According to RPBE on rescaled r2SCAN geometries, cleavage fracture along a (0001) sheet of H_i defects in ruthenium (space group P6<sub>3</sub>/mmc, #194) (Γ_H = 15.79 nm⁻² (1 per primitive 2D cell), cell charge q = 0, cleaved between atomic planes spaced by 2.13 Å) has a change in relaxed work of separation per H atom (bulk-to-surface segregation energy, negative if embrittling) of -0.83 eV and a relative shift of the relaxed separation work from the pure-crystal value of -42.8 %.